Simulation summary

Formula, Symmetry, Theory, Remark, Density of states within about 0.4 eV of the Fermi energy [states/eV per atom], Near-EF spin polarization [%]
FeSb2, Pnnm, DFT-PBE, doubtful, 0.660, -49.56